Computed values

Ti2Fe2Rh2ZnAl (space group P-4m2)
functional: DFT-PBEsol
volume: 12.8 Å³/atom